{"compound": "Mn2InTaO6 (manganese indium tantalum oxide)", "space_group": "#146", "method": "r2SCANh", "largest atomic magnetic moment [μB]": 4.19, "magnetisation μ_0M [T]": 0.00, "E(lowest non-FM order) − E(FM) [meV per magnetic atom]": -27}
{"compound": "AcInO3 (actinium indium oxide)", "space_group": "#74", "method": "hybrid DFT (HSE06)", "computed smallest direct gap [eV]": 3.89, "computed SOC-corrected band gap [eV]": 3.89}